| formula | space group | method | mean linear thermal expansion from 300 to 1000 K by PBEsol [10⁻⁶/K] | mean linear thermal expansion at 300 K by PBEsol [10⁻⁶/K] | mean Grüneisen parameter at 300 K by PBEsol | thermal pressure coefficient at 300 K by PBEsol [MPa/K] |
|---|---|---|---|---|---|---|
| rock-salt HoSb | - | PBEsol, quasi-harmonic to first order | 10.3 | 10.1 | 1.40 | 2.02 |
| HoZn3 | Pnma, orthorhombic | PBEsol, quasi-harmonic to first order | 16.3 | 15.9 | 1.71 | 3.99 |
| filled skutterudite LaRu4As12 | Im-3, cubic | PBEsol, quasi-harmonic to first order | 8.9 | 8.3 | 1.59 | 3.43 |
| PrRuC2 | Amm2, orthorhombic | PBEsol, quasi-harmonic to first order | 7.1 | 6.4 | 1.25 | 2.81 |
| Zr5GeSb3 | P6_3/mcm, hexagonal | PBEsol, quasi-harmonic to first order | 9.7 | 9.3 | 1.78 | 3.45 |
| ErMg | Pm-3m | PBEsol, quasi-harmonic to first order | 15.4 | 14.7 | 1.24 | 1.96 |